{"formula": "ZnCdSe2", "sg": "P3m1", "xc": "PET-OMAD-S (machine-learned potential)", "Hill-averaged shear modulus GH [GPa]": 19.74, "Young's modulus (Voigt–Reuss–Hill average) [GPa]": 52.92, "C11 [GPa]": 79.97, "C12 [GPa]": 43.47, "C13 [GPa]": 37.86, "C33 [GPa]": 100.9}
{"formula": "Pb3La3TlGa2", "sg": "P3", "xc": "PET-OMAD-S (machine-learned potential)", "remark": "without LO-TO splitting", "highest phonon wavenumber at q = 0 (without LO–TO splitting) [cm⁻¹]": 147}
{"formula": "BaSc2HfO6", "sg": "R32", "xc": "PBEsol", "lattice parameter along the a axis [Å]": 5.664, "cell length c [Å]": 13.97, "volumetric mass density [g/cm^3]": 6.440, "average nearest-neighbor distance [Å]": 2.051}
{"formula": "TiV4Si3", "sg": "I4/mcm", "case": "-2.4% biaxial strain in the (001) plane", "xc": "MACE-MPA-0 (machine-learned potential)", "strain energy [meV/atom]": 20.64, "mean in-plane stress (negative in compression) [GPa]": -10.78}
{"formula": "rock-salt ZrC", "sg": "Fm3̄m", "xc": "PBE", "B0 [GPa]": 223, "lab value": "bulk modulus 220 GPa (single crystal, 298 K)"}
{"formula": "WSe₃", "sg": "P6/mmm", "xc": "PET-OMAD-S (machine-learned potential)", "atomic volume [Å^3/atom]": 31}
{"formula": "Ni₃Sn₃Bi", "sg": "Cm", "xc": "r2SCAN", "electronic DOS in a window of about ±0.2 eV centered on the Fermi energy [states/eV per atom]": 0.452}
{"formula": "Mg₄FeAlO₇", "sg": "P6₃/mmc", "xc": "r2SCAN", "net magnetic moment μ [Bohr magnetons per atom]": 0.4}